DFT results

| compound | symmetry | theory | computed band gap [eV] |
|---|---|---|---|
| C30H28N6NiO4S2 | P-1 | HSE06 | 2.86 |
| B2 Nb5 Zn1 | I4/mcm | r²SCAN | 0.00 |
| GaVO3 | P21/m | HSE06 | 3.41 |
| Bi6 O16 P2 Zr1 | C2 | HSE06 | 4.08 |
| Cl1 Cu1 S1 Te1 | P2_1/c | r2SCAN+rVV10 | 1.23 |
| Cl6 Rb1 Sn1 V1 | P312 | r2SCAN+U+rVV10 | 0.66 |
| As1 K1 P2 S6 | P2_1 | r2SCAN+rVV10 | 2.49 |
| La10Ga3Ge3 | P-62m | r²SCAN | 0.00 |
| Ni3 Pd3 Se8 | R-3m | HSE06 | 0.00 |
| C24H26N2O2Si2 | P-1 | HSE06 | 3.15 |
| Bi1 O6 Sn1 Ta1 | P-31c | r²SCAN | 2.51 |
| Au2 Cd1 F12 | C2/c | HSE06 | 4.18 |
| BaLa2Co3O9 | P-3 | HSE06 | 0.00 |
| I6 In3 K1 Na2 | C2/m | r2SCAN+rVV10 | 2.54 |
| Rb2BeSe2 | Ibam | HSE06 | 3.48 |
| Ba1 Pb5 S6 | C2/m | HSE06 | 1.56 |